Crystal; Space group; System; Functional; Formation energy [eV]
Ti4InN2S; P-6m2; neutral S-site vacancy, 32-atom cell, μi = μi(pure element); PET-OMAD-S (machine-learned potential); 2.96